First-principles data

[rVV10] Cu2CrS4 (copper chromium sulfide) (P-42m): energy of formation = -0.48 eV/atom